We ran hybrid DFT (HSE06) on KCN6O2 (#2) and found that its volume is 13.8 A^3/atom.
We ran SevenNet-0 (machine-learned potential) on TiRuBi2O8 (#38) and found that its volume is 13.6 A^3/atom.